low-density a-InGaZnO<sub>4</sub> (ρ = 5.53 g/cm³), Zn atom (neighbours O at 2.01, 2.06, 2.11, 2.16 and 2.28 Å; nearest metal Zn at 2.91 Å; 5.28 Å from the defect) at an O vacancy holding one H (charge 0; as H on metal; the missing O was bonded to 1 In, 1 Ga and 2 Zn; nearest metals Ga at 1.9 Å, Zn at 2.0 Å, In at 2.2 Å, Zn at 2.7 Å and Ga at 3.5 Å); HSE06 on r2SCAN geometries (remark: not checked against measurements; a learned potential made the glass; it may ionize in a larger cell; the isotropic part lacks core polarization; this form is never the stable one in HSE06); contact hyperfine coupling to the Zn-67 nucleus: 24.6 MHz; ⁶⁷Zn hyperfine coupling A<sub>xx</sub> (smallest-magnitude principal value): 23.7 MHz; ⁶⁷Zn hyperfine principal value (intermediate in magnitude): 24.0 MHz; ⁶⁷Zn hyperfine coupling A<sub>zz</sub> (largest-magnitude principal value): 26.1 MHz